DFT (r2SCAN) predicts that 2D SnTe (monolayer, SnS prototype) (at +2% biaxial strain, in a form with the polar displacement turned along the zigzag axis, on the polar form's lattice) (remark: not checked against measurements) has a ΔE vs. the polar structure of 50.98 meV per 4-atom cell.

DFT-LDA predicts that 2D GeS (monolayer, SnS prototype) (at +4% strain along the armchair axis with the other axis held, in a form with the cell's two metals shifted opposite ways, on the polar form's lattice) (remark: not checked against measurements) has a ΔE vs. the polar structure of 138.43 meV per 4-atom cell.

DFT-LDA gives the SnS-type phase of monolayer SnS (at -1% biaxial strain, in a form with no polar shift, on the polar form's lattice) (remark: not checked against measurements; it has no polar well) a ΔE vs. the polar structure of 0.03 meV per 4-atom cell.

DFT (r2SCAN) gives 2D GeSe (monolayer, SnS prototype) (at +1% biaxial strain, in a form with the cell's two metals shifted opposite ways, on the polar form's lattice) (remark: not checked against measurements) a ΔE vs. the polar structure of 226.62 meV per 4-atom cell.